Computed values

We ran rev-vdW-DF2 on RbScO₂ in P6₃/mmc and found that its calculated band gap is 3.44 eV.
We ran TASK on AgIn₂PS₂ in I-4m2 (fixed AgIn₂AsS₂ cell) and found that its calculated band gap is 1.20 eV.
We ran r2SCAN on HfMoWC2 in R3m and found that its calculated band gap is 0.00 eV.
We ran HSE06 on SrFeCoSi₂ in I-4m2 (+2.25% biaxial strain parallel to (001)) and found that its calculated band gap is 0.00 eV.
Experimentally, unstrained InP (zinc-blende, F-43m) has a band gap of 1.29 eV. When rock-salt InP (-0.5% biaxial strain parallel to (110)) is calculated with TASK, the calculated band gap is 0.00 eV.
When K₂HfCl₂I₄ in C2/m (uniaxial strain ε = -2.4% along [001]) is calculated with evGW@r²SCAN, the calculated band gap is 4.95 eV.
Measurements on K2HgSnSe4 (tetragonal) find a band gap of 2.01 eV. When K₂HgSnSe₄ in I-42m is calculated with LDA, the calculated band gap is 1.36 eV.
When ordered Mg₀.₄Zn₀.₆Se₀.₈Te₀.₂ in Imm2 (P = 6 GPa) is calculated with TPSSh, the calculated band gap is 2.40 eV.